compound  space group  case  functional  remark  result
YCo2Ga2  I4/mmm  -  DFT-PBEsol  -  bulk modulus K 126 GPa
Ti3Co2  P4/mmm  (110) surface, 4.2 Å film  PET-OMat-S (machine-learned potential)  -  surface formation energy 1.6 J/m²
Ti5Ni3  P4/mmm  -  DFT-PBEsol  -  C33 175.2 GPa; C44 73.13 GPa; Poisson's ratio from the Hill-averaged bulk and shear moduli 0.359; longitudinal wave velocity of the polycrystalline aggregate 5.948 km/s; transverse elastic wave velocity in the polycrystal 2.791 km/s; Debye temperature from elastic constants 388.9 K
W2Mo5C7  P-6m2  -  SevenNet-l3i5 (machine-learned potential)  -  C44 151.7 GPa; Poisson's ratio from the Hill-averaged bulk and shear moduli 0.312
Cu5O8  F-43m  -  PBEsol+DMFT  -  largest lasting magnetic moment of any d shell in the paramagnetic regime 0.407 Bohr magnetons; largest unscreened (instantaneous) d-shell local moment 1.013 Bohr magnetons; m*/m_band 1.655
Gd2Te3(001) surface  Pnma  11.6 Å slab  DFT-PBEsol  -  electron affinity χ 4.4 eV
K6AsBi(11-20) surface  P-6m2  11.9 Å slab  DFT-PBEsol  -  surface formation energy 0.2 J/m²
MgAu5Al  P4/mmm  indium substitutional on gold (In_{Au}) (12-fold site), substitution level 1/20  mBEEF  doubtful: it includes the strain energy of another functional's geometry  substitutional energy 0.2 eV
LaCoGa6  P4/mmm  Ge substituting for Ga (next to 2 Co and 3 Ga), 1 in 24  DFT-HSE06  -  substitutional energy 0.2 eV
YIrPtSi2(100) surface  P4/nmm  8.2 Å slab  HSE12  -  D(E) averaged from about 0.2 eV below to about 0.2 eV above E_F 0.381 states/eV per atom
Y2S3(010) surface  Pnma  3.8 Å slab  DFT-HSE06  -  electron affinity χ 3.3 eV
InVSe2  P-6m2  -  DFT-HSE06  doubtful: it includes the strain energy of another functional's geometry  ΔE_f -0.6 eV/atom